Simulation summary

[r²SCAN] wurtzite AlN with B on 12.5% of the cation sites and Gd on 12.5% of the cation sites, stress-free, one quasi-random Al36B6Gd6N48 cell (remark: the same calculation in r2SCAN+rVV10 missed its lab check): optical permittivity perpendicular to c = 4.81, optical permittivity along c = 4.89
[LAK on r²SCAN geometries] low-density a-InGaZnO4 (ρ = 5.53 g/cm³), O atom (bonded to 1 Ga and 3 Zn; 3.28 Å from the defect) at an O vacancy (charge +2; the missing O was bonded to 2 In and 1 Ga; nearest metals In at 2.1 Å, In at 2.5 Å, Ga at 2.6 Å, Ga at 3.2 Å and Zn at 3.6 Å) (remark: such values missed their lab check; a learned potential made the glass; includes a lasting rearrangement of the glass): quadrupole coupling C_Q of ¹⁷O = -2.35 MHz
[transition-state theory on ωB97M-V//r²SCAN+rVV10] amorphous SiO2 with 4.1 OH per nm², reaction O-H* + Ta(NMe2)5 → O-Ta(NMe2)4* + HNMe2 (Ta(NMe2)5 = pentakis(dimethylamido)tantalum) at a full inhibitor layer of acetic acid (bound by AcOH + OH* → C2H3O2* + H2O; 3.4 per nm²), 1.45 nm² cell, gas at 10 Pa (remark: not checked against measurements; one patch of a glass that a learned potential made; the slab has a lower form; with estimated vibrations): Arrhenius activation energy of the reaction from the adsorbed state (250 °C) = 1.37 eV, log10 of the rate constant of the reaction from the adsorbed state in s⁻¹ (250 °C) = -0.1, log10 of the reaction probability per collision (250 °C) = -15.1
[HSE] c-Si, defect pair of an interstitial nitrogen atom and substitutional carbon, in its lowest form at each charge: transition level above valence band (0/-1) = 0.98 eV, pressure coefficient of the transition level's height above the valence band (0/-1) = 32 meV/GPa, pressure coefficient of the transition level's depth below the conduction band (0/-1) = -50 meV/GPa
[G0W0 from r²SCAN] free-standing monolayer GeSe (puckered): calculated band gap = 2.65 eV
[rev-vdW-DF2] AlN(10-10) surface with each top-layer Al capped by one NH2 and each top-layer N by one H, band of the C-H stretch of CH2 bonded to C and N (the 2nd highest in wavenumber of 3 such; one mode per cell) at the reacting site after the step N-H* + Hf(NEtMe)4 → N-Hf(NEtMe)3* + HNEtMe, 0.9 nm² cell (remark: the product may have lower forms): mean length of the stretching bonds = 1.109 Å
[LAK on r²SCAN geometries] amorphous In-Ga-Zn oxide (In:Ga:Zn = 1:1:4), Zn atom (neighbours O at 1.95, 1.98, 2.08 and 2.18 Å; H at 1.73 Å; nearest metal Zn at 3.06 Å; 1.73 Å from the defect) at interstitial H (charge 0; as H on metal; nearest metals Zn at 1.7 Å, Zn at 2.0 Å, Zn at 3.0 Å, Zn at 3.2 Å and In at 3.3 Å) (remark: a learned potential made the glass; the structure isn't a minimum in HSE06; this form is never the stable one in HSE06): net s spin on the atom (in its PAW sphere) = -0.016 electrons, net p spin on the atom (in its PAW sphere) = 0.009 electrons, net d spin on the atom (in its PAW sphere) = 0.087 electrons
[HSE06 ΔSCF on r²SCAN+rVV10 geometries] β-Si3N4(0001) (6.0 NH2/nm², 6.0 NH/nm²), Sn atom (in C6H18N3Sn; bonded to 3 N, and to N of the surface) of the adsorbed product of the step N-H* + Sn(NMe2)4 → N-Sn(NMe2)3* + HNMe2, coverage 0.67 per nm² (remark: its lab check passed, but had no case like this; its calibration, in a metal, may not carry over; the product may have lower forms): core-level Sn 3d5/2 binding energy (from the vacuum level of the adsorbate-free surface, calibrated to one measured line) = 490.72 eV
[optB88-vdW//rev-vdW-DF2] RhCl(CO)2 + Si → Rh(CO)2 + SiCl reaction with all species adsorbed on Rh(111) (remark: the same calculation in rev-vdW-DF2 missed its lab check): activation barrier from the separately adsorbed reactants = 0.39 eV
[ωB97M-V//PBE0-D3(BJ)] gas-phase reaction Ru(C6H6)(chd) → Ru(C6H6) + chd, chd: 1,3-cyclohexadiene (remark: not checked against measurements; unsure, as CCSD(T) disagrees): bond dissociation enthalpy at 298 K = 329.9 kJ/mol, Gibbs energy of reaction at 298 K and 1 bar = 271 kJ/mol, Gibbs energy of reaction at 500 K and 1 bar = 230 kJ/mol, Gibbs energy of reaction at 700 K and 1 bar = 189 kJ/mol
[rev-vdW-DF2] one Sn atom on suspended single-layer 1H-NbS2 with two vertically aligned S vacancies, one per face (remark: not checked against measurements): barrier to pass through the sheet from where it lands = 2.03 eV
[HSE06 on r²SCAN geometries] HfO2, knocked-on oxygen atom, monoclinic baddeleyite structure, axes a < b < c, β = 99°, bonded to 3 Hf, 192-atom cell at 0 K, kicked about 3° off the line of one of its bonds, towards that neighbour, 3° from pointing at a bonded neighbour, 68° from the c axis, on a line that passes 0.1 Å from the Hf atom 2.0 Å ahead, one trajectory after a recoil of 35.7 eV (remark: not checked against measurements): energy stored in the relaxed damage = 5.06 eV
[rev-vdW-DF2//r²SCAN+rVV10] hydroxylated rutile SnO2(110), with 4.7 terminal OH and 4.7 bridging OH per nm², after replacing 4.7 OH per nm² by Cl, reaction OH(surface) + 1/2 Cl2(g) → Cl(surface) + 1/2 O2(g) + 1/2 H2(g), 1.29 nm² cell (remark: not checked against measurements; sensitive to the slab's thickness): mean reaction energy (from zero up to this coverage) = 1.31 eV
[r²SCAN-D4//rev-vdW-DF2] solid Zr(C16H34N2O2)2 (C16H34N2O2 has SMILES CN(CCN(C)CC([O-])C(C)(C)C)CC([O-])C(C)(C)C), molecular crystal, space group P-1, 2 formula units per primitive cell, an ordered model of a disordered crystal (remark: the same calculation in rev-vdW-DF2 missed its lab check on differences between like compounds): static sublimation energy (no vibrations) = 139.2 kJ/mol, sublimation enthalpy at 298 K (estimated as the static energy minus 2RT) = 134.3 kJ/mol, D4 dispersion part of the static sublimation energy = 105.0 kJ/mol
[r²SCAN] Sn solute at the Σ13 (510)/[001] symmetrical tilt grain boundary of bcc Mo, substituting on the most open Mo site, one solute atom per 0.76 nm² (remark: this method missed its lab check): segregation energy from a substitutional site in bulk Mo (negative if bound) = -1.19 eV
[PBE0-D3(BJ)] gaseous SbH2(SiMe3): dipole moment = 1.57 D, HOMO energy = -6.61 eV, calculated HOMO-LUMO gap = 6.17 eV, zero-point energy = 327.0 kJ/mol, standard entropy at 298 K = 415 J/(mol K), harmonic wavenumber of the strongest infrared band = 861 cm-1
[PBE0-D3(BJ)//ωB97X-D3(BJ)] the gas-phase dissociative ionization e⁻ + CHF2CF2CHF2 → CHF2CFCHF2⁺ + F + 2 e⁻, parent molecule: 1,1,2,2,3,3-hexafluoropropane: thermochemical threshold energy at 0 K = 14.27 eV
[r²SCAN + Landauer transport] 11 atomic planes of Ta-terminated cubic (rock-salt) TaN(111) sandwiched between two bcc Mo(110) electrodes, listed from the bottom up, matched at 6:5:6 surface cells, strained by up to 0.9%, each crystal's close-packed rows turned from the last one's by 19° then 19° (remark: this method missed its lab check on sharp joins of pure metals; an idealized interface): specific resistance = 2.69 fΩ m², mean electron reflection probability = 76.0 %, Landauer conductance per area = 0.2820 ×10¹⁵ S/m²
[r²SCAN+rVV10] ZrO2 (Pca2₁) doped with Ge at 6.25% of the cation sublattice, (001) film at +2% biaxial strain, one quasi-random Zr30Ge2O64 cell: density = 5.823 g/cm³, effective polar phonon frequency = 272 cm-1
[transition-state theory on RPBE//r²SCAN+rVV10] Ir(111) whose terrace holds 5.9 Cl atoms per nm², etch step *IrCl3 + *Cl → IrCl4(g) (the Ir is an adatom, and takes Cl from the terrace), 1.02 nm² cell (remark: not checked against measurements; the products lie above the transition state): log10 of the rate constant of crossing the barrier in s⁻¹ (25 °C) = 2.6, log10 of the rate constant of crossing the barrier in s⁻¹ (250 °C) = 6.9, log10 of the rate constant of crossing the barrier in s⁻¹ (600 °C) = 9.2
[r²SCAN] amorphous In-Ga oxide (In:Ga = 1:1), O atom (bonded to 3 In at 2.07 to 2.08 Å), defect-free, quenched sample 2 (remark: such values missed their lab check; a learned potential made the glass): quadrupole coupling C_Q of ¹⁷O = 5.38 MHz, field-gradient asymmetry η = 0.13
[r²SCAN-D4//ωB97X-D3(BJ)] gaseous WH, name: tungsten monohydride (remark: not checked against measurements; includes a large, rough spin-orbit shift): vertical ionization energy = 8.22 eV, adiabatic ionization energy = 8.21 eV, vertical electron affinity = 0.74 eV, adiabatic electron affinity = 0.75 eV, anion vertical detachment energy = 0.77 eV
[scalar-relativistic ωB97M-V] isolated Ga⁰–Pb⁰ atom pair, lowest electronic state found, relative to the separate atoms (remark: not checked against measurements): interaction energy (0.8 Å apart) = 555.5 eV, interaction energy (0.9 Å apart) = 343.8 eV, interaction energy (1 Å apart) = 214.7 eV
[HISS] oxygen vacancy in amorphous Ga–Zn–O (Ga:Zn = 2:1), mean over samples (remark: a learned potential made the glass; not checked against measurements): transition level below conduction band (+2/0, between each charge's most stable site) = 0.56 eV
[ωB97X-D3(BJ)] gaseous POBr3⁻, doublet, anion of: tribromooxophosphorus: P-O distance = 1.466 Å, shortest P-Br distance (center to ligand) = 2.345 Å, longest P-Br distance (center to ligand) = 2.431 Å, smallest Br-P-Br angle = 106 degrees, largest Br-P-Br angle = 119 degrees, Br-P-O angle = 109 degrees
[RPBE//r²SCAN+rVV10] 2×1-reconstructed clean Ge(001), reaction AsH3(g) → AsH2* + H* (dissociative adsorption; AsH2 goes to the Si atom and H to the Ge atom) at the two atoms of one dimer (bare Ge and bare Si), 2.56 nm² cell (remark: r2SCAN+rVV10 missed its lab check on barriers): activation barrier (from the adsorbed state) = 0.64 eV, transition-state energy (relative to the separated reactants) = 0.33 eV, reverse barrier = 1.58 eV
[rev-vdW-DF2] the reaction Pt(CH2CHCH2)2(g) + 2 SiH3Cl(g) → PtSi(s) + 2 CH3CHCH2(g) + SiCl2(g) + 2 H2(g) (remark: this method missed its lab check, putting depositions too far uphill): electronic reaction energy = -2.12 eV, reaction free energy with each gas at 1 bar (200 °C) = -3.48 eV, reaction free energy with each gas at 1 bar (300 °C) = -3.77 eV, reaction free energy with each gas at 1 bar (400 °C) = -4.06 eV
[rev-vdW-DF2] Br2/NiAl(110) adsorption system with a bare substrate, coverage 1.08 per nm², reacted: split into 2 × Br (on Al and Ni), 1 Br-Br bond opened (remark: the same calculation in r2SCAN+rVV10 missed its lab check): reactive adsorption energy from the gas (negative if exothermic) = -3.49 eV
[r²SCAN+rVV10] clean (111) surface of aluminum, C atom (in C2H6N; bonded to 3 H and N; one of 2 alike) of the adsorbed product of the step Hf(NMe2)4 → Hf(NMe2)3* + NMe2*, coverage 0.91 per nm² (remark: the product may have lower forms): shortest bond length C-H = 1.09 Å, longest bond length C-H = 1.10 Å, bond length C-N = 1.44 Å, height above the adsorbate-free surface's top heavy atom = 3.3 Å
[r²SCAN+rVV10] charge-compensated Be-doped tetragonal ZrO2 (P42/nmc) with Be on 6.25% of cation sites and vacancies on 3.12% of O sites, stress-free, one quasi-random Zr30Be2O62 cell (remark: not checked against measurements): shortest edge of the pseudocubic cell = 5.069 Å, middle edge of the pseudocubic cell = 5.075 Å, longest edge of the pseudocubic cell = 5.166 Å
[harmonic transition-state theory on r²SCAN+rVV10//rev-vdW-DF2] reaction Mo((CH3)3CN)2(N(CH3)2)2* → Mo((CH3)3CN)(N(CH3)2)2* + (CH3)3CN* on Si-terminated Mo3Si(110) (remark: the same calculation in rev-vdW-DF2 missed its lab check on barriers; the barrier may be far too high, as the path may not begin at the reactant's lowest pose): log10 of the forward rate constant in s⁻¹ (200 °C) = -1.8, log10 of the forward rate constant in s⁻¹ (300 °C) = 0.7, log10 of the forward rate constant in s⁻¹ (400 °C) = 2.4, log10 of the backward rate constant in s⁻¹ (300 °C, per site at unit coverages) = -7.2, log10 of the reaction probability per collision from the gas (300 °C) = 0.0
[harmonic transition-state theory on rev-vdW-DF2] surface dissociation step CH3CHCH2* + * → CH3CCH2* + H* on N/Ti-terminated TiN(100) (remark: this method missed its lab check on barriers): log10 of the forward rate constant in s⁻¹ (200 °C) = -1.8, log10 of the forward rate constant in s⁻¹ (300 °C) = 0.7, log10 of the forward rate constant in s⁻¹ (400 °C) = 2.4, log10 of the backward rate constant in s⁻¹ (300 °C, per site at unit coverages) = 8.7, log10 of the reaction probability per collision from the gas (300 °C) = -11.5